Computed values

When AuGa2Gd2Mg3Y (Amm2, no. 38) is calculated with r2SCAN, the formation energy from the elements is -0.6 eV atom⁻¹.

We ran r2SCAN on Cu4Ge (I4/m, no. 87) and found that its formation energy from the elements is 0.0 eV atom⁻¹.

We ran r2SCAN on Ru4Sc3Th (R-3m, no. 166) and found that its formation energy from the elements is -0.6 eV atom⁻¹.

When C8H16Br4S2Te (P2_1/c, no. 14) is calculated with r²SCAN+rVV10, the formation energy from the elements is -0.2 eV atom⁻¹.

When Ba9Mg4N (I4/m) is calculated with r2SCAN, the formation energy from the elements is -0.1 eV atom⁻¹.

We ran r2SCAN on O6Sb2Zn (P4_2/mnm, no. 136) and found that its formation energy from the elements is -1.6 eV atom⁻¹.

We ran r²SCAN+rVV10 on C13H12N2O5 (P-1) and found that its formation energy from the elements is -0.2 eV atom⁻¹.

When Nb2S5SeW (Cm, no. 8) is calculated with r²SCAN+rVV10, the formation energy from the elements is -1.1 eV atom⁻¹.

We ran r²SCAN+U on F6Fr2NiRb (I4/mmm, no. 139) and found that its formation energy from the elements is -2.6 eV atom⁻¹.

When CuLa6Sn2 (P-62m, no. 189) is calculated with r2SCAN, the formation energy from the elements is -0.5 eV atom⁻¹.

When K2O9Te4 (P2_1/c, no. 14) is calculated with r2SCAN, the formation energy from the elements is -1.3 eV atom⁻¹.

When Hf2In2Ti3 (C2/m, no. 12) is calculated with r2SCAN, the formation energy from the elements is -0.1 eV atom⁻¹.

We ran r²SCAN+rVV10 on C12H10N6 (P-1, no. 2) and found that its formation energy from the elements is 0.1 eV atom⁻¹.

When Mg5TiPd6 (Cmmm) is calculated with r2SCAN, the formation energy from the elements is -0.7 eV atom⁻¹.

When F8LaLi2Np (I-4, no. 82) is calculated with r2SCAN, the formation energy from the elements is -3.9 eV atom⁻¹.

We ran r²SCAN+U on Mo2O6TiV (R3, no. 146) and found that its formation energy from the elements is -2.4 eV atom⁻¹.

When BH12LiN4 (Pca2_1, no. 29) is calculated with r²SCAN+rVV10, the formation energy from the elements is -0.2 eV atom⁻¹.

When Pd2SrZn (R-3m, no. 166) is calculated with r2SCAN, the formation energy from the elements is -0.6 eV atom⁻¹.

We ran r2SCAN on CuMgNaSe2 (P2/c, no. 13) and found that its formation energy from the elements is -1.0 eV atom⁻¹.

When In2S4Sr (Fddd, no. 70) is calculated with r²SCAN+rVV10, the formation energy from the elements is -1.3 eV atom⁻¹.

We ran r2SCAN on NbScZr14 (Amm2, no. 38) and found that its formation energy from the elements is 0.1 eV atom⁻¹.

When CaPt2ZnSi2 (P-3m1) is calculated with r2SCAN, the formation energy from the elements is -0.8 eV atom⁻¹.

We ran r²SCAN+rVV10 on NdSb (P4/mmm, no. 123) and found that its formation energy from the elements is -1.1 eV atom⁻¹. In the lab, NdSb (NaCl type, Fm-3m) shows a formation enthalpy of -1.27 eV/atom.

We ran r2SCAN on LaAg5Se4 (Immm) and found that its formation energy from the elements is -0.6 eV atom⁻¹.